Calculations on In4Al2P3As3 in P3m1 (cell parameters taken from In4Ga2P3As3) with PET-OMAD-S (machine-learned potential) yield a Voigt–Reuss–Hill shear modulus of 29.55 GPa, an E_Hill of 76.72 GPa, an elastic stiffness c11 of 109.0 GPa, an elastic stiffness c12 of 44.13 GPa, an elastic stiffness c13 of 36.11 GPa and an elastic stiffness c33 of 119.3 GPa. Calculations on HgMg7S6Se2 in P3m1 with PET-OMat-S (machine-learned potential) yield a Voigt–Reuss–Hill shear modulus of 17.28 GPa, an E_Hill of 46.57 GPa, an elastic stiffness c11 of 75.40 GPa, an elastic stiffness c12 of 42.60 GPa, an elastic stiffness c13 of 34.54 GPa and an elastic stiffness c33 of 84.77 GPa. With MACE-MPA-0 (machine-learned potential), we obtain for Ti5Co6Cu in Immm a Voigt–Reuss–Hill shear modulus of 57.03 GPa, an E_Hill of 154.4 GPa, a Hill-averaged Poisson ratio of 0.354, an aggregate compressional wave velocity VP of 5.957 km s⁻¹, a polycrystalline shear wave velocity of 2.835 km s⁻¹ and a Debye temperature (elastic) of 405.8 K. Calculations on the Ta-Nb-Mo-Al compound TaNb3Mo3Al in R3 with MACE-MPA-0 (machine-learned potential) yield a Voigt–Reuss–Hill shear modulus of 61.95 GPa, an E_Hill of 167.4 GPa, an elastic stiffness c11 of 265.3 GPa, an elastic stiffness c12 of 143.1 GPa, an elastic stiffness c13 of 157.3 GPa and an elastic stiffness c33 of 243.3 GPa. Calculations on Al7Bi3As2Sb2 in R3m with PET-MAD-S 1.6 (machine-learned potential) yield a Voigt–Reuss–Hill shear modulus of 28.77 GPa, an E_Hill of 72.85 GPa, an elastic stiffness c11 of 92.94 GPa, an elastic stiffness c12 of 32.59 GPa, an elastic stiffness c13 of 27.29 GPa and an elastic stiffness c33 of 106.7 GPa. Calculations on the U-Ir compound UIr2 in Fd-3m with DFT (r2SCAN) (remark: doubtful) yield a Voigt–Reuss–Hill shear modulus of 102.8 GPa, an E_Hill of 267.0 GPa, an elastic stiffness c11 of 327.5 GPa, an elastic stiffness c12 of 168.9 GPa, an elastic stiffness c44 of 122.2 GPa and a Hill-averaged Poisson ratio of 0.299. With SevenNet-0 (machine-learned potential), we obtain for MgTiAu4 in Cmmm a Voigt–Reuss–Hill shear modulus of 16.42 GPa, an E_Hill of 47.10 GPa, a Hill-averaged Poisson ratio of 0.434, an aggregate compressional wave velocity VP of 3.238 km s⁻¹, a polycrystalline shear wave velocity of 1.105 km s⁻¹ and a Debye temperature (elastic) of 143.6 K. With PET-MAD-S 1.6 (machine-learned potential), we obtain for magnesium copper fluoride (MgCu2F8) in I422 a Voigt–Reuss–Hill shear modulus of 21.01 GPa, an E_Hill of 55.88 GPa, an elastic stiffness c11 of 61.37 GPa, an elastic stiffness c12 of 51.58 GPa, an elastic stiffness c13 of 34.17 GPa and an elastic stiffness c33 of 148.7 GPa. Calculations on hcp Kr (pressurized to 1.5 GPa) with PET-OMat-S+D3(BJ) (machine-learned potential) yield a Voigt–Reuss–Hill shear modulus of 3.91 GPa, an E_Hill of 11.16 GPa, an elastic stiffness c11 of 30.50 GPa, an elastic stiffness c12 of 23.08 GPa, an elastic stiffness c13 of 20.96 GPa and an elastic stiffness c33 of 32.65 GPa. With DFT (LDA), we obtain for Ca2AuO2Cl in R-3m a Voigt–Reuss–Hill shear modulus of 23.71 GPa, an E_Hill of 64.32 GPa, an elastic stiffness c11 of 112.0 GPa, an elastic stiffness c12 of 61.87 GPa and an elastic stiffness c13 of 49.03 GPa. Calculations on the Ru-Co compound Ru9Co in P-6m2 with PET-OMat-S (machine-learned potential) yield a Voigt–Reuss–Hill shear modulus of 166.9 GPa, an E_Hill of 417.0 GPa, an elastic stiffness c11 of 509.6 GPa, an elastic stiffness c12 of 159.1 GPa, an elastic stiffness c13 of 150.4 GPa and an elastic stiffness c33 of 553.2 GPa. With MACE-MPA-0 (machine-learned potential), we obtain for calcium tantalum zirconium oxide (Ca2TaZrO6) in R3 a Voigt–Reuss–Hill shear modulus of 52.75 GPa, an E_Hill of 140.1 GPa, an elastic stiffness c11 of 238.9 GPa, an elastic stiffness c12 of 126.2 GPa, an elastic stiffness c13 of 105.6 GPa and an elastic stiffness c33 of 138.3 GPa. Calculations on AgCu7 in Fm-3m with GFN1-xTB (tight binding) yield a Voigt–Reuss–Hill shear modulus of 22.67 GPa, an E_Hill of 62.28 GPa, an elastic stiffness c11 of 101.6 GPa, an elastic stiffness c12 of 72.66 GPa, an elastic stiffness c44 of 30.63 GPa and a Hill-averaged Poisson ratio of 0.374. Calculations on PbBiAsS5 in P-1 with SevenNet-0 (machine-learned potential) yield a Voigt–Reuss–Hill shear modulus of 8.00 GPa, an E_Hill of 20.03 GPa, a Hill-averaged Poisson ratio of 0.252, an aggregate compressional wave velocity VP of 2.200 km s⁻¹, a polycrystalline shear wave velocity of 1.266 km s⁻¹ and a Debye temperature (elastic) of 139.4 K. Calculations on the W-Ni compound WNi8 in I4/mmm with EAM (force field) yield a Voigt–Reuss–Hill shear modulus of 72.12 GPa, an E_Hill of 192.7 GPa, an elastic stiffness c11 of 320.2 GPa, an elastic stiffness c12 of 82.44 GPa, an elastic stiffness c13 of 181.9 GPa and an elastic stiffness c33 of 229.1 GPa. Calculations on zinc hafnium oxide (ZnHfO3) in R3c with PET-OMat-S (machine-learned potential) yield a Voigt–Reuss–Hill shear modulus of 77.54 GPa, an E_Hill of 199.7 GPa, an elastic stiffness c11 of 276.3 GPa, an elastic stiffness c12 of 114.6 GPa, an elastic stiffness c13 of 100.6 GPa and an elastic stiffness c33 of 235.4 GPa. Calculations on gold cadmium aluminum telluride (AuCd2AlTe4) in I-42m (cell parameters taken from AgCd2AlTe4) with DFT-PBEsol yield a Voigt–Reuss–Hill shear modulus of 16.59 GPa, an E_Hill of 44.47 GPa, an elastic stiffness c11 of 61.08 GPa, an elastic stiffness c12 of 39.07 GPa and an elastic stiffness c13 of 39.74 GPa. Calculations on the Co-Pd-Ni compound Co2Pd3Ni4 in C2/m with EAM (force field) yield a Voigt–Reuss–Hill shear modulus of 50.99 GPa, an E_Hill of 138.1 GPa, a Hill-averaged Poisson ratio of 0.354, an aggregate compressional wave velocity VP of 4.769 km s⁻¹, a polycrystalline shear wave velocity of 2.266 km s⁻¹ and a Debye temperature (elastic) of 327.1 K. Calculations on gold scandium oxide (AuScO2) in R-3m with SevenNet-l3i5 (machine-learned potential) yield a Voigt–Reuss–Hill shear modulus of 35.09 GPa, an E_Hill of 96.69 GPa, an elastic stiffness c11 of 171.9 GPa, an elastic stiffness c12 of 76.77 GPa, an elastic stiffness c13 of 114.4 GPa and an elastic stiffness c33 of 306.1 GPa. Calculations on the Sc-Co-In compound Sc5Co4In in P4/mmm with DFT-PBEsol yield a Voigt–Reuss–Hill shear modulus of 46.86 GPa, an E_Hill of 122.9 GPa, an elastic stiffness c11 of 182.9 GPa, an elastic stiffness c12 of 50.82 GPa, an elastic stiffness c13 of 93.76 GPa and an elastic stiffness c33 of 135.6 GPa. With EAM (force field), we obtain for Pt5Ni3 in Cmmm a Voigt–Reuss–Hill shear modulus of 62.35 GPa, an E_Hill of 171.8 GPa, a Hill-averaged Poisson ratio of 0.378, an aggregate compressional wave velocity VP of 4.195 km s⁻¹, a polycrystalline shear wave velocity of 1.860 km s⁻¹ and a Debye temperature (elastic) of 264.0 K. With PET-OMat-S (machine-learned potential), we obtain for GaBP2 in R3m (on the lattice of GaBAs2) a Voigt–Reuss–Hill shear modulus of 55.01 GPa, an E_Hill of 120.1 GPa, an elastic stiffness c11 of 117.3 GPa, an elastic stiffness c12 of 15.87 GPa, an elastic stiffness c13 of 6.79 GPa and an elastic stiffness c33 of 148.4 GPa. With PET-OMat-S (machine-learned potential), we obtain for TaWNb2Si4As4 in I4mm (on the lattice of TaWNb2Si4P4) a Voigt–Reuss–Hill shear modulus of 119.3 GPa, an E_Hill of 302.1 GPa, an elastic stiffness c11 of 430.9 GPa, an elastic stiffness c12 of 60.27 GPa, an elastic stiffness c13 of 141.2 GPa and an elastic stiffness c33 of 394.6 GPa. With SevenNet-l3i5+D3(BJ) (machine-learned potential), we obtain for C6HI2N3O6 in C2 a Voigt–Reuss–Hill shear modulus of 4.97 GPa, an E_Hill of 13.30 GPa and a Hill-averaged Poisson ratio of 0.340. Calculations on Ca4Ir2Co2AlGa in C2 with MACE-MPA-0 (machine-learned potential) yield a Voigt–Reuss–Hill shear modulus of 34.34 GPa, an E_Hill of 88.81 GPa, a Hill-averaged Poisson ratio of 0.293, an aggregate compressional wave velocity VP of 4.330 km s⁻¹, a polycrystalline shear wave velocity of 2.343 km s⁻¹ and a Debye temperature (elastic) of 286.1 K. With PET-OMAD-S (machine-learned potential), we obtain for WNb6 in C2/m a Voigt–Reuss–Hill shear modulus of 29.43 GPa, an E_Hill of 83.26 GPa, a Hill-averaged Poisson ratio of 0.415, an aggregate compressional wave velocity VP of 4.449 km s⁻¹, a polycrystalline shear wave velocity of 1.698 km s⁻¹ and a Debye temperature (elastic) of 222.0 K. With MACE-MPA-0 (machine-learned potential), we obtain for the Ru-Cu-Al compound Ru3CuAl2 in P3m1 a Voigt–Reuss–Hill shear modulus of 83.32 GPa, an E_Hill of 217.1 GPa, an elastic stiffness c11 of 316.4 GPa, an elastic stiffness c12 of 123.1 GPa, an elastic stiffness c13 of 109.5 GPa and an elastic stiffness c33 of 336.4 GPa. With MACE-MPA-0 (machine-learned potential), we obtain for the Fe-Ir-Ni compound Fe3Ir2Ni5 in P3m1 a Voigt–Reuss–Hill shear modulus of 75.08 GPa, an E_Hill of 200.2 GPa, an elastic stiffness c11 of 326.6 GPa, an elastic stiffness c12 of 180.1 GPa, an elastic stiffness c13 of 114.8 GPa and an elastic stiffness c33 of 332.2 GPa. With DFT (r2SCAN), we obtain for strontium lead hydride (Sr3PbH2) in Cmcm (cell parameters taken from Ca3PbH2) a Voigt–Reuss–Hill shear modulus of 24.60 GPa, an E_Hill of 64.88 GPa, a Hill-averaged Poisson ratio of 0.319, an aggregate compressional wave velocity VP of 3.968 km s⁻¹ and a polycrystalline shear wave velocity of 2.047 km s⁻¹. With SevenNet-l3i5 (machine-learned potential), we obtain for MnIrPt6 in I4/mmm a Voigt–Reuss–Hill shear modulus of 76.92 GPa, an E_Hill of 210.8 GPa, a highest Γ-point phonon frequency of the simulation cell of 202.8 cm⁻¹, a Hill-averaged Poisson ratio of 0.370, an aggregate compressional wave velocity VP of 4.398 km s⁻¹ and a polycrystalline shear wave velocity of 1.998 km s⁻¹. With DFT (r2SCAN), we obtain for chalcopyrite AgTlTe2 a Voigt–Reuss–Hill shear modulus of 12.42 GPa, an E_Hill of 33.59 GPa, an elastic stiffness c11 of 47.12 GPa, an elastic stiffness c12 of 33.25 GPa, an elastic stiffness c13 of 33.19 GPa and an elastic stiffness c33 of 47.91 GPa. Calculations on the Ca-Pt-Pd compound CaPtPd2 in P4/mmm with PET-OMat-S (machine-learned potential) yield a Voigt–Reuss–Hill shear modulus of 37.60 GPa, an E_Hill of 100.9 GPa, an elastic stiffness c11 of 135.7 GPa, an elastic stiffness c12 of 93.74 GPa, an elastic stiffness c13 of 90.80 GPa and an elastic stiffness c33 of 135.4 GPa.